We ran rev-vdW-DF2 on the reaction Ru(cymene)(chd)(g) + 32 O3(g) → Ru(s) + 16 CO2(g) + 11 H2(g) + 32 O2(g) (chd: 1,3-cyclohexadiene, cymene: p-cymene) (remark: this method missed its lab check, putting depositions too far uphill) and found that its ΔE_elec of reaction is -103.76 eV, its reaction free energy at 200 °C with each gas at 1 bar is -122.15 eV, its reaction free energy at 300 °C with each gas at 1 bar is -125.68 eV and its reaction free energy at 400 °C with each gas at 1 bar is -129.17 eV.
When the reaction Ni(iPr-dad)2(g) + 2 SiH4(g) → NiSi2(s) + 8/3 CH3C(CH2)NH2(g) + 4/3 CH2CNH(g) + 8/3 C2H4(g) + 10/3 H2(g) (iPr-dad: 1,4-diisopropyl-1,4-diazabutadiene) is calculated with optB88-vdW//rev-vdW-DF2 (remark: this method missed its lab check, putting depositions too far uphill), the ΔE_elec of reaction is 3.87 eV, the reaction free energy at 200 °C with each gas at 1 bar is -2.03 eV, the reaction free energy at 300 °C with each gas at 1 bar is -3.16 eV and the reaction free energy at 400 °C with each gas at 1 bar is -4.29 eV.
We ran optB88-vdW//rev-vdW-DF2 on the reaction RhCp(CO)2(g) + 5 HCOOH(g) → Rh(s) + 12 CO(g) + 15/2 H2(g) (remark: this method missed its lab check, putting depositions too far uphill) and found that its ΔE_elec of reaction is 12.08 eV, its reaction free energy at 200 °C with each gas at 1 bar is 1.05 eV, its reaction free energy at 300 °C with each gas at 1 bar is -0.81 eV and its reaction free energy at 400 °C with each gas at 1 bar is -2.68 eV.
We ran optB88-vdW//rev-vdW-DF2 on the reaction Mo(PhEt)2(g) + 8 HCHO(g) → Mo(s) + 8 C2H2(g) + 8 CO(g) + 10 H2(g) (PhEt: ethylbenzene) (remark: this method missed its lab check, putting depositions too far uphill) and found that its ΔE_elec of reaction is 22.12 eV, its reaction free energy at 200 °C with each gas at 1 bar is 7.80 eV, its reaction free energy at 300 °C with each gas at 1 bar is 5.34 eV and its reaction free energy at 400 °C with each gas at 1 bar is 2.86 eV.